Simulation summary

Formula, Symmetry, Functional, Remark, Result
Zr3O, P321, DFT (r2SCAN), -, energy of formation -1.46 eV/atom
tetragonal Fe4NiAu2, "I4/mmm, tetragonal", DFT (r2SCAN), the magnetic order is undecided, net moment 1.80 μB/atom